Within GGA-PBEsol, the band of the Si-O stretch of OH bonded to Hf and Si (one mode per cell) at the reacting site before the step O-HfBr3* + NH3 → O-HfBr2(NH2)* + HBr (earlier: HfBr4 binds at O-H and loses Br as HBr) on α-cristobalite SiO2(101) with 4.9 single silanols per nm² (1.6 nm² cell) is found to have a mean bond distance of the stretching bonds of 1.687 Å.

Within GGA-PBEsol, the band of the Hf-N stretch of NH bonded to three Hf (mixed with the bend of NH bonded to three Hf; the higher in wavenumber of 2 such; one mode per cell) at the reacting site after the step N-H* + HfCl4 → N-HfCl3* + HCl on aminated monoclinic HfO2(001), with 3.8 bridging NH2 and 3.8 bridging OH per nm² (1.1 nm² cell) (remark: the product may have lower forms) is found to have a mean bond distance of the stretching bonds of 2.074 Å.

Within rev-vdW-DF2, the band of the N-H stretch of NH bonded to two Si (one mode per cell) at the reacting site before the step N-HfCl(NH2)2* + NH3 → N-Hf(NH2)3* + HCl (earlier: HfCl4 binds at N-H and loses Cl as HCl, then NH3 replaces the grafted group's Cl with NH2, releasing HCl (twice)) on β-phase Si3N4 (0001) surface with areal densities of 6.0 NH2/nm² and 6.0 NH/nm² (1.5 nm² surface cell) is found to have a mean bond distance of the stretching bonds of 1.028 Å.

The band of the symmetric C-H stretch of CH3 bonded to O (one mode per cell) at the reacting site after the step MeOH → OMe* + H* (MeOH dissociates at a bond to H) on Ru(0001) with 0.25 ML of O in hcp hollows, (2×2) (1.0 nm² surface cell) was studied in rev-vdW-DF2 (remark: the product may have lower forms), where its mean bond distance of the stretching bonds equals 1.102 Å.

The band of the O-H stretch of hydrogen-bonded OH bonded to Ga and In (the higher in wavenumber of 2 such; one mode per cell) at the reacting site after the step O-H* + MoO2Cl2 → O-MoO2Cl* + HCl on amorphous InGaZnO4 slab bearing 6.9 OH per square nanometer of surface (1.2 nm² surface cell) was studied in r2SCAN+rVV10 (remark: one small patch, and a learned potential made the glass; the product may have lower forms), where its mean bond distance of the stretching bonds equals 0.981 Å, its longitudinal Cartesian force constant between the bonded atoms equals 40.5 eV/Å² and its hydrogen-to-oxygen distance in the hydrogen bond equals 1.78 Å.

The band of the C-H stretch of CH bonded to two C and two Mo (the lower in wavenumber of 2 such; one mode per cell) at the reacting site after the step C5H5* → C5H4* + H* (earlier: Cp is adsorbed alone) on uncovered (110) face of molybdenum (1.1 nm² surface cell) was studied in rev-vdW-DF2 (remark: the product may have lower forms), where its mean bond distance of the stretching bonds equals 1.124 Å.